FeCo₆Ni₅ in Immm, no. 71 by r2SCAN → mean net atomic charge of Fe from Bader analysis 0.35 e, mean net atomic charge of Co from Bader analysis 0.09 e, mean net atomic charge of Ni from Bader analysis -0.18 e